Calculated properties

| Formula | Space group | Case | Theory | Mean outward relaxation of the nearest neighbours around the defect [angstrom] | Maximum host-atom displacement [angstrom] |
|---|---|---|---|---|---|
| ordered InP0.375As0.625 | R3m, No. 160 | neutral indium monovacancy (site 5 of 8), 48-atom supercell | DFT (r2SCAN) | -0.206 | 0.271 |